DFT results

crystal, functional, remark, "log10 of the reaction probability per collision (100 °C, high-pressure limit)", "log10 of the reaction probability per collision (200 °C, high-pressure limit)", "log10 of the reaction probability per collision (300 °C, high-pressure limit)", "log10 of the reaction probability per collision (400 °C, high-pressure limit)"
gas-phase ligand exchange between Co(CH2CHCH2)(CO)3 and SiH(CH3)3 to form CoH(CO)3 and Si(CH2CHCH2)(CH3)3, transition-state theory with Eckart tunneling on ωB97M-V//ωB97X-D3(BJ), not checked against measurements, -24.2, -20.4, -17.9, -16.1